Calculated properties

Formula & Symmetry & System & Method & Remark & Result \\
\hline
Ti in place of one Co atom 2.1 Å below the Al/Co-terminated CoAl(110) surface & - & - & rev-vdW-DF2 & - & height of Ti above the clean surface's top atoms -1.68 Å; displacement of Ti from the lattice site 0.46 Å; distance from Ti to the nearest Co 2.36 Å; distance from Ti to the nearest Al 2.60 Å; Bader charge of Ti 0.92 e; largest displacement of a host atom 0.49 Å \\
dried amorphous SiO2, with strained, exposed Si and 1.4 free OH per nm² & - & C atom (bonded to O and 2 C; one of 2 alike) of intact adsorbed acetylacetone (enol), coverage 0.69 per nm² & HSE06 ΔSCF on r2SCAN+rVV10 geometries & its lab check passed, but had no case like this; one small patch, and a learned potential made the glass; the surface is metastable, as it has a lower form; at best metastable, as a reacted form is lower; less sure, as electrons probably drifted into a level that the hole pulls down & core-level C 1s binding energy (from the vacuum level of the adsorbate-free surface, calibrated to one measured line) 294.04 eV \\
BuNH2 adsorbed on amorphous Si3N4 with 4.3 NH2 and 4.3 NH per nm² & - & intact molecule, surface coverage 0.86 nm^-2 & rev-vdW-DF2//r2SCAN+rVV10 & not checked against measurements; one small patch, and a learned potential made the glass; the surface is metastable, as it has a lower form; a bond of the surface opens & adsorption energy (negative if bound) -0.95 eV \\
gas-phase reaction SeFCl → SeCl + F & - & - & a collision-limit estimate on ωB97M(2)//PBE0-D3(BJ) & not checked against measurements & log10 of an upper bound on the high-pressure rate constant in s⁻¹ (200 °C) -20.3; log10 of an upper bound on the high-pressure rate constant in s⁻¹ (300 °C) -13.9; log10 of an upper bound on the high-pressure rate constant in s⁻¹ (400 °C) -9.5 \\
gas-phase reaction SiBr3Cl → SiBr2Cl + Br & - & - & a collision-limit estimate on CCSD(T)//PBE0-D3(BJ) with Lindemann falloff & not checked against measurements & log10 of an upper bound on the rate constant in s⁻¹ (300 °C, in 100 Pa of N2) -17.5 \\
gas-phase reaction N2H4 → NH2NH + H & - & - & RPBE//PBE0-D3(BJ) & not checked against measurements & reaction enthalpy at 298 K 308.7 kJ/mol \\
AlP & F-43m & intrinsic stacking fault on (111) & HSE06 on r2SCAN geometries & - & step in an electron's potential energy across the fault (going towards the cation face) 0.072 eV \\
O-precovered Ru(0001) (0.25 ML, hcp sites, 2×2) & - & O atom (bonded to C, and to Ru of the surface) of intact adsorbed tBuCOOH, coverage = 0.99/nm2 & PBEsol ΔSCF on r2SCAN+rVV10 geometries & not checked against measurements & core-level O 1s binding-energy shift (relative to O bonded to C in gaseous tBuCOOH, after adding the adsorbate-free surface's work function) -0.53 eV \\
SOCl2 precursor or reactant on an unpassivated monoclinic ZrO2(-111) surface & - & intact molecule, surface coverage 0.75 nm^-2 & RPBE-D3//r2SCAN+rVV10 & not checked against measurements; at best metastable, as a reacted form is lower in r2SCAN+rVV10 & adsorption energy (negative if bound) -0.63 eV \\
zinc-blende Ge0.5Si0.5 & F-43m, No. 216 & S-for-Ge substitution (S_Ge) & r2SCAN with HSE06 band edges & - & transition level above valence band (+2/+1) 0.32 eV; transition level below conduction band (+2/+1) 0.77 eV; transition level above valence band (+1/0) 0.74 eV; transition level below conduction band (+1/0) 0.35 eV \\
decomposition of Si2H6* to SiH3SiH2* + H* over silicon-terminated tetragonal MoSi2(112) with preadsorbed molybdenum (19.4 atoms/nm²) & - & lateral cell area: 1.24 nm² & harmonic transition-state theory on r2SCAN+rVV10//rev-vdW-DF2 & the same calculation in rev-vdW-DF2 missed its lab check on clean surfaces' barriers; the surface itself rearranges; the layer rearranges into a lower form than its reference; an adsorbed state may be short-lived; it may split as it lands; only an estimate, as no saddle converged & log10 of the forward rate constant in s⁻¹ (200 °C) 12.6; log10 of the forward rate constant in s⁻¹ (300 °C) 12.7; log10 of the forward rate constant in s⁻¹ (400 °C) 12.8 \\
Si-doped antipolar o-Hf0.5Zr0.5O2 (Pbca) with Si on 3.12% of cation sites and 1.56% of O sites vacant without charge compensation & - & cell and ions relaxed to zero stress, single Zr16Hf15SiO63 SQS cell & DFT-LDA & not checked against measurements & energy relative to the polar Pca21 phase 2.6 meV per formula unit \\